HSE06 ΔSCF on r²SCAN+rVV10 geometries gives a surface Hf atom (bonded to 7 O, and to O of the adsorbate; 2.5 Å below the adsorbate-free surface's top heavy atom) beside intact adsorbed Si(OEt)4 on amorphous HfO2 with 6.7 OH per nm² (coverage 0.84 per nm²) (remark: its lab check passed, but had no case like this; one small patch, and a learned potential made the glass; a bond of the surface opens; less sure for a transition metal in a compound) a core-level Hf 4f7/2 binding-energy shift (relative to the substrate's own line) of 0.61 eV.